[r²SCAN] tetragonal tricadmium silicate in No. 129, (101) surface: semilocal electron affinity = 4.74 eV, semilocal ionisation energy = 6.30 eV